Calculated properties

With DFT-r2SCAN, we obtain for GaP (F-43m) with Si on 3.12% of the Ga sites (7.7×10²⁰ cm⁻³) (periodic array of neutral dopants, at the undoped r2SCAN lattice, site symmetry -43m) (remark: not checked against measurements) an interatomic distance from Si averaged over its first nearest neighbors (1NN) of 2.286 angstrom, a distance of Si from the ideal lattice position of 0.00 angstrom and a mean nearest-neighbour distance at the substitution site in the pristine host of 2.361 angstrom.
With HSE06 ΔSCF, we obtain for an N atom (bonded to 4 Ga at 1.91 to 2.00 Å; 2.4 Å from the defect's centre; 3.2 Å into the GaN from the interface at the N face (000-1) of GaN) at interstitial H (charge -1; 4.6 Å into the GaN from the interface at the N face (000-1) of GaN) in a stack of Si3N4/GaN (polar faces) (remark: atoms' shifts narrowly missed their lab check; one small model of the interface) a N 1s XPS peak shift towards higher binding energy from the mean peak position inside defect-free GaN of -0.72 eV.
Calculations on interstitial Na in MgZnSe2 (space group P-4m2) (an ordered alloy, in the growth that favours it most, with chemical potentials relative to the elements of -1.12 eV for Na) with r2SCAN+rVV10 with HSE06 band edges + a hydrogenic model with r2SCAN's band mass (remark: a lower state may be missing; not checked against measurements) yield an E_f(q = 0, E_F = E_VBM) of 2.16 eV.
With r2SCAN-D4/SMD//B3LYP-D4, we obtain for the rupture of the silicon-silicon bond in SiH(OSiH3)(SiH3)-SiH3 (a molecular model of native oxide on Si) on attack by the NH2O⁻ ion in water (3 additional explicit water molecules, 1 M etchant, associative mechanism) (remark: this method missed its lab check) a free energy of TS1 (Si–O formation with H transfer) relative to the isolated reactants at 25 °C of 13.3 kJ/mol, a Gibbs free energy of the first intermediate (adduct) relative to the separated reactants at 25 °C of -17.4 kJ/mol, a ΔG_TS2 (Si-Si breaking, T = 25 °C, relative to the free reactants) of 36.0 kJ/mol, a relative Gibbs energy ΔG of INT2 (bond cleaved, incoming group bound to the central atom, 25 °C, separated reactants as zero) of 17.8 kJ/mol, a free energy of the H-transfer transition state TS3 relative to the isolated reactants at 25 °C of 30.2 kJ/mol and a Gibbs free energy of the product complex relative to the separated reactants at 25 °C of -98.9 kJ/mol.
Calculations on a V_O + NH complex near the a-HfO2/a-In2O3 interface (d_int = 0.6 Å (in a-In2O3, from interface #1)) with DFT-HSE06 (remark: one site in one model; a lower state of another sort isn't counted; a lower structure may be missing; the passivant doesn't stay bonded at the defect; includes a wider rearrangement of the stack; not checked against measurements) yield a passivation energy E_pass with N2 and H2 molecules as atom reservoirs, negative for exothermic, at mid-gap E_F of amorphous In2O3 of -0.83 eV and a passivation energy by reaction with NH3 and release of H2, negative if exothermic, Fermi level at midgap of amorphous In2O3 of 0.28 eV.
Calculations on gaseous PdF2 (name: palladium difluoride) with G0W0@ωB97X-D3(BJ)//ωB97X-D3(BJ) (remark: not checked against measurements; a ground state's spin is unsure) yield a binding energy of occupied level 1, counted from the highest, with levels of like energy grouped of 11.7 eV, a binding energy of occupied level 2, counted from the highest, with levels of like energy grouped of 11.9 eV, a binding energy of occupied level 3, counted from the highest, with levels of like energy grouped of 12.3 eV, a binding energy of occupied level 4, counted from the highest, with levels of like energy grouped of 12.8 eV, a binding energy of occupied level 5, counted from the highest, with levels of like energy grouped of 12.8 eV and a binding energy of occupied level 6, counted from the highest, with levels of like energy grouped of 13.2 eV.
With PBEsol + non-self-consistent spin-orbit coupling on rescaled r2SCAN geometries, we obtain for an unsupported (111) film with a thickness of 3.12 nm, made of gold dialuminide (AuAl2) (space group Fm-3m) ([10-1] transport at 300 K, 27 atomic layers, two Al-terminated surfaces with an as-cut outer Al–Au interlayer distance of 0.87 Å) (remark: not checked against measurements) a ballistic-limit G/W (chemical potential shift Δμ = -0.2 eV) of 22.0 G₀/nm, a ballistic-limit G/W (chemical potential shift Δμ = -0.1 eV) of 20.9 G₀/nm, a ballistic-limit G/W (chemical potential shift Δμ = +0.1 eV) of 21.9 G₀/nm and a ballistic-limit G/W (chemical potential shift Δμ = +0.2 eV) of 19.3 G₀/nm.
With r2SCAN molecular dynamics, we obtain for the recoil ejection of O from the surface of bare monoclinic ZrO2(001) in a rearranged form (single recoil event of 12.44 eV, O knocked outward at 0° to the surface normal, starting 1.62 Å below the highest atom, 3 O-Zr bonds to the substrate, 1.07 nm² supercell at 0 K) a spin moment inside the atomic spheres of the oxygen at 4.45 fs of 0.00 Bohr magnetons, a spin moment inside the atomic spheres of the oxygen at 9.11 fs of 0.00 Bohr magnetons, a spin moment inside the atomic spheres of the oxygen at 13.29 fs of 0.00 Bohr magnetons, a spin moment inside the atomic spheres of the oxygen at 19.02 fs of 0.38 Bohr magnetons, a spin moment inside the atomic spheres of the oxygen at 25.66 fs of 0.88 Bohr magnetons and a spin moment inside the atomic spheres of the oxygen at 31.9 fs of 0.94 Bohr magnetons.
With r2SCAN+rVV10, we obtain for the band of the symmetric Si-O stretch of O bonded to Ga and Si (mixed with the bend of OH bonded to Ga and In; Ga-O stretch of O bonded to Ga and Si; one mode per cell) at the reacting site after the step O-H* + O-SiH3* → (O)2SiH2* + H2 (earlier: SiH3(NiPr2) binds at O-H and loses NiPr2 as HNiPr2) on a-InGaZnO4 with 6.9 surface OH sites per nm² (1.2 nm² per periodic cell) (remark: not checked against measurements; one small patch, and a learned potential made the glass; the product may have lower forms) an infrared band strength per cell for out-of-plane polarisation of 83 km/mol.
Calculations on the dissociation of NbCl5* into NbCl4* and Cl* on the Si-terminated NbSi2(10-12) surface precovered with 13.7 Si atoms/nm² (slab cell with a surface area of 1.53 nm²) with harmonic transition-state theory on r2SCAN+rVV10//rev-vdW-DF2 (remark: the same calculation in rev-vdW-DF2 missed its lab check on clean surfaces' barriers; the layer has a lower arrangement that the search missed; the surface itself rearranges; may be too fast, as any rise to the separated fragments isn't counted) yield a log10 of the reaction probability per gas-surface collision at 300 °C of 0.0.
Calculations on the gas-phase ligand exchange MoHF5 + BH3 → MoH2F4 + BH2F with r2SCAN-D4//ωB97X-D3(BJ) (remark: not checked against measurements; a species has a lower, rearranged form) yield an enthalpy of reaction at 298 K of -74.5 kJ/mol.
With optB88-vdW//rev-vdW-DF2, we obtain for Al(C2H5)2(EtCp) adsorbed on Al/Ru-terminated RuAl(110) (remark: the same calculation in rev-vdW-DF2 missed its lab check on binding energies; an adsorbate's ring lies on the surface, and has nearly left its metal) a Gibbs free energy change on adsorption (harmonic) at 200 °C and 10 Pa of -1.46 eV, a Gibbs free energy change on adsorption (harmonic) at 300 °C and 10 Pa of -1.10 eV and a Gibbs free energy change on adsorption (harmonic) at 400 °C and 10 Pa of -0.74 eV.